r2SCAN+U gives Ba$_{2}$DyWO$_{6}$ in C2/m, #12 an effective mass of holes along c* of 2.8 m_0, a m$_{h}$* (∥ b) of 3.2 m_0 and an a-axis hole effective mass of 47 m_0.

r²SCAN gives Ba$_{2}$RuOF$_{6}$ in Cc, #9 an electron effective mass along the c axis of 0.056 m_0.